First-principles data

Crystal	Method	Remark	Cahill minimum lattice thermal conductivity at 300 K [W m⁻¹ K⁻¹]	High-temperature limit of the Cahill-Pohl minimum thermal conductivity [W m⁻¹ K⁻¹]	Longitudinal sound velocity [km s⁻¹]	v_T [km s⁻¹]
a-Si–Ge–Ca–O (19.9 at.% Si, 10.1 at.% Ge, 4.9 at.% Ca and 65 at.% O)	r²SCAN+rVV10	a learned potential made the glass	0.90	1.0	4.97	2.84
a-GaGeS (atomic ratio Ga:Ge:S = 16:50:34)	r²SCAN+rVV10	a learned potential made the glass; its conductivities tend to be high	0.61	0.64	4.27	2.49
a-GeSiSe (atomic ratio Ge:Si:Se = 5:14:81)	r²SCAN+rVV10	a learned potential made the glass; its conductivities tend to be high	0.24	0.24	2.06	1.10
a-Sn–In–O (25.2 at.% Sn, 9.8 at.% In and 65 at.% O)	r²SCAN+rVV10	a learned potential made the glass	0.94	1.0	5.07	2.62
a-Sn–In–O (27.3 at.% Sn, 7.3 at.% In and 65.5 at.% O)	r²SCAN+rVV10	a learned potential made the glass	0.97	1.1	5.27	2.70
a-Zn–In–O (24.2 at.% Zn, 20.6 at.% In and 55.2 at.% O)	r²SCAN+rVV10	a learned potential made the glass	0.89	1.0	4.95	2.42
a-SiC:H (14 at.% Si, 71 at.% C and 15 at.% H, 2.812 g/cm3)	r²SCAN+rVV10	a learned potential made the glass; the glass is under strong stress	1.9	3.8	12.1	7.10
a-Ti–Nb–Ta–O (19.8 at.% Ti, 9.4 at.% Nb, 2.2 at.% Ta and 68.6 at.% O)	r²SCAN+rVV10	a learned potential made the glass	1.1	1.2	5.64	2.94
amorphous Si23Sb5S62Te10	r²SCAN+rVV10	a learned potential made the glass; its conductivities tend to be high	0.30	0.30	2.52	1.30
a-Hf–Zr–Al–O–N (16.5 at.% Hf, 12.9 at.% Zr, 6.4 at.% Al, 55.9 at.% O and 8.3 at.% N)	r²SCAN+rVV10	a learned potential made the glass	1.0	1.2	5.46	2.87
a-GeTeSeS (atomic ratio Ge:Te:Se:S = 33:29:7:31)	r²SCAN+rVV10	a learned potential made the glass; its conductivities tend to be high	0.29	0.30	2.47	1.38
a-Sn–In–Zn–O (19.6 at.% Sn, 12.9 at.% In, 4.4 at.% Zn and 63 at.% O)	r²SCAN+rVV10	a learned potential made the glass	0.94	1.1	5.15	2.60
a-SiC₁.₇₇₈ (2.043 g/cm3)	r²SCAN+rVV10	a learned potential made the glass	1.3	1.8	8.79	5.26
a-In–Si–Zn–O (25.4 at.% In, 7.9 at.% Si, 6.3 at.% Zn and 60.3 at.% O)	r²SCAN+rVV10	a learned potential made the glass	0.92	1.0	5.02	2.53
a-GeSbSe (atomic ratio Ge:Sb:Se = 13:5:82)	r²SCAN+rVV10	a learned potential made the glass; its conductivities tend to be high	0.23	0.24	2.01	1.07
a-Hf–Nb–La–Ti–O (15.9 at.% Hf, 7.3 at.% Nb, 6.6 at.% La, 3.3 at.% Ti and 66.8 at.% O)	r²SCAN+rVV10	a learned potential made the glass	0.88	0.97	4.72	2.48
a-Si–Ba–Al–O–N (28.1 at.% Si, 5.6 at.% Ba, 3.8 at.% Al, 52.5 at.% O and 10 at.% N)	r²SCAN+rVV10	a learned potential made the glass; the cells have voids	1.0	1.2	5.72	3.35
a-Ta–Si–Hf–Al–O (16.8 at.% Ta, 5.6 at.% Si, 5.3 at.% Hf, 3.4 at.% Al and 68.9 at.% O)	r²SCAN+rVV10	a learned potential made the glass	0.81	0.87	4.27	2.33
amorphous Zn48Ge30Ga22 oxide	r²SCAN+rVV10	a learned potential made the glass	0.93	1.0	4.88	2.55
a-Ta–Ti–O (16 at.% Ta, 14.7 at.% Ti and 69.3 at.% O)	r²SCAN+rVV10	a learned potential made the glass	0.90	1.0	4.69	2.54
amorphous Si–Sb–Te (15 at.% Si, 9 at.% Sb and 76 at.% Te)	r²SCAN+rVV10	a learned potential made the glass; its conductivities tend to be high	0.22	0.22	2.12	1.15
a-Hf–Si–Zr–O (15.3 at.% Hf, 12 at.% Si, 6 at.% Zr and 66.7 at.% O)	r²SCAN+rVV10	a learned potential made the glass	0.91	1.0	4.83	2.58
amorphous Ge19Sb17Se64	r²SCAN+rVV10	a learned potential made the glass; its conductivities tend to be high	0.24	0.25	2.11	1.13
a-Hf–Si–Ta–O (16.5 at.% Hf, 14.9 at.% Si, 1.7 at.% Ta and 66.9 at.% O)	r²SCAN+rVV10	a learned potential made the glass	0.87	0.96	4.56	2.57